Computed values

In2BiP (I-42d) was studied in r²SCAN+rVV10, where its net moment equals 0.00 μB/atom.

Within r²SCAN, Ba2 O6 Pb1 Sb1 (R-3) is found to have a net moment of 0.00 μB/atom.